First-principles data

VRu₃ in P6₃/mmc; DFT-r2SCAN; spectral reflectance R(λ) at 450 nm 71 %; spectral reflectance R(λ) at 550 nm 67 %; spectral reflectance R(λ) at 633 nm 65 %; spectral reflectance R(λ) at 650 nm 64 %
Ti5Al in P-62m; DFT-r2SCAN; spectral reflectance R(λ) at 450 nm 57 %; spectral reflectance R(λ) at 550 nm 56 %; spectral reflectance R(λ) at 633 nm 59 %; spectral reflectance R(λ) at 650 nm 59 %
Li₂BaSi in Pmmn; DFT-r2SCAN; spectral reflectance R(λ) at 450 nm 45 %; spectral reflectance R(λ) at 550 nm 43 %; spectral reflectance R(λ) at 633 nm 42 %; spectral reflectance R(λ) at 650 nm 42 %
MgZrZn₁₁ in C2/m; DFT-r2SCAN; spectral reflectance R(λ) at 450 nm 65 %; spectral reflectance R(λ) at 550 nm 62 %; spectral reflectance R(λ) at 633 nm 59 %; spectral reflectance R(λ) at 650 nm 59 %
Ni₂H in P3̄m1; DFT-r2SCAN; spectral reflectance R(λ) at 450 nm 60 %; spectral reflectance R(λ) at 550 nm 64 %; spectral reflectance R(λ) at 633 nm 66 %; spectral reflectance R(λ) at 650 nm 66 %
VWCr in I4mm; DFT-r2SCAN; spectral reflectance R(λ) at 450 nm 59 %; spectral reflectance R(λ) at 550 nm 58 %; spectral reflectance R(λ) at 633 nm 57 %; spectral reflectance R(λ) at 650 nm 57 %
SrZn₃Ge₂ in C2/m; DFT-r2SCAN; spectral reflectance R(λ) at 450 nm 58 %; spectral reflectance R(λ) at 550 nm 56 %; spectral reflectance R(λ) at 633 nm 54 %; spectral reflectance R(λ) at 650 nm 53 %
SrRh₄As₂ in P4₂/mnm; DFT-r2SCAN; spectral reflectance R(λ) at 450 nm 57 %; spectral reflectance R(λ) at 550 nm 64 %; spectral reflectance R(λ) at 633 nm 65 %; spectral reflectance R(λ) at 650 nm 65 %